| compound | space group | functional | wavenumber of the lowest-lying optical phonon at the Brillouin zone centre (negative if imaginary) [cm⁻¹] | direction-averaged lattice contribution to the thermal conductivity at 300 K [W m-1 K-1] | κL (⊥ c, 300 K) [W m-1 K-1] | isotropic average of the lattice thermal conductivity tensor at 300 K in the absence of isotopic disorder [W m-1 K-1] |
|---|---|---|---|---|---|---|
| YZnAsO | P4/nmm, #129 | GGA-PBEsol | 58.48 | 4.941 | 5.974 | 4.965 |